First-principles data

Formula & Functional & Remark & Result & expt. \\
\hline
hexagonal boron nitride (0001) on a hexagonal gallium nitride (0001)A substrate & r2SCAN+rVV10 with HSE06 band edges & - & valence band offset (film relative to the substrate) 2.20 eV; conduction band offset (film relative to the substrate) 4.51 eV & - \\
perovskite yttrium scandate (001) on a cubic indium antimonide (110) substrate & r2SCAN+rVV10 with HSE06 band edges & - & valence band offset (film relative to the substrate) -2.92 eV; conduction band offset (film relative to the substrate) 3.30 eV & - \\
cubic sodium chloride (100) on a cubic cobalt aluminate (100) substrate & r2SCAN+rVV10 with HSE06 band edges & - & valence band offset (film relative to the substrate) -1.77 eV; conduction band offset (film relative to the substrate) -0.17 eV & - \\
Pmc21 InGaN2(100) [wurtzite (11-20)] on Pbam Bi2Al4O9(100) & r2SCAN+rVV10 with HSE06 band edges & - & valence band offset (film relative to the substrate) 1.24 eV; conduction band offset (film relative to the substrate) -1.03 eV & - \\
cubic lead sulfide (100) on a wurtz-stannite Cu$_{2}$CdSiSe$_{4}$ (010) substrate & r2SCAN+rVV10 with HSE06 band edges & - & valence band offset (film relative to the substrate) 1.29 eV & - \\
P63mc InN(10-10) on P63mc GaN(11-20) & HSE06 & this method missed its lab check & valence band offset (film relative to the substrate) 0.63 eV; conduction band offset (film relative to the substrate) -1.90 eV & the interface of GaN with InN: valence band offset = 0.93 eV (InN's edge is the higher, film, InN grown on GaN, strained overlayer, in situ XPS), conduction band offset = 2 eV (GaN's edge is the higher, film, nonpolar a-plane, from measured valence offset and known gaps, photoemission plus band gaps) \\
tetragonal InGaSb$_{2}$ (100) [zincblende (110)] on a cubic gallium antimonide (110) substrate & r2SCAN+rVV10 & not checked against measurements & valence band offset (film relative to the substrate) 0.08 eV; conduction band offset (film relative to the substrate) -0.36 eV & - \\
tetragonal Si$_{3}$Ge (210) [diamond structure (310)] on an orthorhombic silicon diselenide (110) substrate & r2SCAN+rVV10 with HSE06 band edges & - & valence band offset (film relative to the substrate) 1.76 eV; conduction band offset (film relative to the substrate) -0.07 eV & - \\
Fd-3m ZnAl2S4(100) on I23 Bi12GeO20(100) & r2SCAN+rVV10 with HSE06 band edges & - & valence band offset (film relative to the substrate) 1.11 eV & - \\
tetragonal PZT 50/50 (110) [perovskite (100)] on a rhombohedral IGZO (11$\bar{2}$0) substrate & r2SCAN+rVV10 with HSE06 band edges & - & valence band offset (film relative to the substrate) 0.79 eV & - \\
Pnma Ca2Ge(001) on F-43m ZnSe(111)A & r2SCAN+rVV10 with HSE06 band edges & - & valence band offset (film relative to the substrate) 1.73 eV; conduction band offset (film relative to the substrate) 0.09 eV & - \\
tetragonal cadmium germanium arsenide (100) on a cubic cadmium sulfide (100) substrate, coincidence cell 2 & r2SCAN+rVV10 & not checked against measurements & valence band offset (film relative to the substrate) 1.00 eV; conduction band offset (film relative to the substrate) -0.40 eV & - \\